compound, space group, system, method, remark, result, expt.
1T-VS2, P-3m1, -, LDA, -, theoretical bandgap 0.00 eV, -
Al5P4As, Imm2, at 2 GPa, r2SCAN, -, volume per atom 20.5 Å3/atom, -
As2BaMgSr, #36, -, PBEsol, -, CBM effective mass 0.32 mₑ, -
AgAuNa2Se2, #187, on the lattice of Na2AgAuTe2, HSE06, -, density of states within about 0.2 eV of the Fermi energy 0.034 states/eV per atom, -
N4Nb2RuTa, #25, -, PBEsol, -, density of states within about 0.2 eV of the Fermi energy 0.298 states/eV per atom, -
SrMgPtGe2, I-4m2, -, PBEsol, -, E_form -0.67 eV atom⁻¹, -
Rb2CsKAg4S4, C2/m, +2% biaxial strain in the (100) plane, HISS, -, theoretical bandgap 1.84 eV, -
Ba4Ag3AuSb4, C2, -, PET-MAD-S 1.6 (machine-learned potential), -, Hill shear modulus 25.78 GPa; Young's modulus E in the Hill approximation 64.70 GPa; frequency of the highest optical mode at Γ in the computed cell 156.5 cm^-1; enthalpy of mixing ΔH_mix from the I41md end members BaAgSb and BaAuSb 1.746 meV/atom; ν (Hill average) 0.255; polycrystalline longitudinal elastic wave velocity v_l 3.404 km s⁻¹, -
Bi2Na, #227, -, MACE-MPA-0 (machine-learned potential), -, volume per atom 34.1 Å3/atom, -
Cu3Rh2, #166, on the lattice of Au2Cu3, PBEsol, -, theoretical bandgap 0.00 eV, -
AlInPSb, #25, -, LDA, -, theoretical bandgap 0.29 eV, -
AlFe, #74, +3% biaxial strain in the (001) plane, PBEsol+DMFT, -, largest long-lived d-shell local moment in the paramagnetic state 1.384 μB; max. instantaneous d moment 2.104 μB; quasi-particle mass in units of the bare band mass 3.637, -
rutile O2Sn, -, at 4.5 GPa, LDA, -, theoretical minimum vertical band gap 1.323 eV, "O2Sn (rutile, P42/mnm) at ambient pressure: band gap 3.7 eV (0 K)"
MgPd2Pt, #123, -, optPBE-vdW, -, E_form -0.53 eV atom⁻¹, -
Cu3PtRh2, #38, -, r2SCAN, -, wavenumber of the lowest-lying optical phonon at the Brillouin zone centre (negative if imaginary) 112.0 cm^-1, -
ordered Zr1.5Ti1.5Te2, #38, "+2% uniaxial strain along [100], other dimensions held", r²SCAN+D3(BJ), -, wavenumber of the lowest-lying optical phonon at the Brillouin zone centre (negative if imaginary) 60.53 cm^-1, -
Ag2CsRb3Te4Tl2, #6, -, PET-OMat-S (machine-learned potential), -, wavenumber of the lowest-lying optical phonon at the Brillouin zone centre (negative if imaginary) 18.69 cm^-1, -
NbRuTa2, #123, -, rev-vdW-DF2, -, wavenumber of the lowest-lying optical phonon at the Brillouin zone centre (negative if imaginary) 117.5 cm^-1, -
AuCaF5, #2, -1% biaxial strain in the (001) plane, PBEsol, -, wavenumber of the lowest-lying optical phonon at the Brillouin zone centre (negative if imaginary) 51.11 cm^-1; average ε_∞ 2.334; orientationally averaged refractive index in the long-wavelength limit 1.528, -
NbS2Cl2, C2/m, on the lattice of NbSe2Cl2, rVV10, -, wavenumber of the lowest-lying optical phonon at the Brillouin zone centre (negative if imaginary) 76.89 cm^-1, -
AlIn2N2Sb, #156, -, LDA, -, volume per atom 17.9 Å3/atom, -
MnN, I4/mmm, -, HSE03, -, magnetic moment per atom 0.00 μB per atom, -
F6RbTa, #225, -, LDA, without LO-TO splitting, top zone-centre optical mode 711 cm^-1, -
Br4I2K2Te, #87, -3% biaxial strain in the (001) plane, r2SCAN, -, wavenumber of the lowest-lying optical phonon at the Brillouin zone centre (negative if imaginary) 17.88 cm^-1; average ε_∞ 4.310; orientationally averaged refractive index in the long-wavelength limit 2.076; n_e − n_o 0.171, -
BaHHgSb, #129, on the lattice of BaHgAsH, PBEsol+D3(BJ), -, theoretical bandgap 0.00 eV, -
As2CuO2Y2Zn, #115, "+2.4% biaxial strain in the (110) plane, other dimensions held", MACE-MPA-0 (machine-learned potential), -, wavenumber of the lowest-lying optical phonon at the Brillouin zone centre (negative if imaginary) 47.87 cm^-1, -
AlCl6V, #148, -, PBEsol, -, enthalpy of mixing ΔH_mix from the R-3c end members VCl3 and AlCl3 21.30 meV/atom; ν (Hill average) 0.178; polycrystalline longitudinal elastic wave velocity v_l 5.277 km s⁻¹; S-wave velocity of the polycrystalline material 3.302 km s⁻¹; Debye temperature (elastic) 397.6 K, -
HfNiSi4, C2/m, -, PET-OMat-S (machine-learned potential), -, volume per atom 15.7 Å3/atom, -
MgNScY2, #123, -, PBEsol, -, single-crystal elastic constant C33 156.8 GPa; single-crystal elastic constant C44 64.57 GPa; ν (Hill average) 0.216; polycrystalline longitudinal elastic wave velocity v_l 6.177 km s⁻¹; S-wave velocity of the polycrystalline material 3.717 km s⁻¹; Debye temperature (elastic) 444.3 K, -
GaAl3NAs3, P3m1, -, r2SCAN, -, volume per atom 19.4 Å3/atom, -
SrTiSb, I4/mmm, -, HSE06, -, theoretical bandgap 0.00 eV, -
COZr2, #166, +1% uniaxial strain along [0001], r2SCAN, -, volume per atom 12.7 Å3/atom, -